Q: What does Slack's formula on r²SCAN+U's elastic constants give for Ca₄MnO₅ (space group I4/m)?
A: The κ_lat at 300 K from Slack's equation is 20.7 W/(m·K).